Calculations on Tl3Pb2NpTe6 in C2/m with r²SCAN+rVV10 yield a Np 6d electron count per atom (filled states) of 2.4, a Np 5f electron count per atom (filled states) of 4.0, a normalized first moment of the occupied Np 5f projected density of states about E_F of -1.05 eV, a Te 5s electron count per atom (filled states) of 1.7, a normalized first moment of the occupied Te 5s projected density of states about E_F of -10.45 eV and a Te 5p electron count per atom (filled states) of 4.3.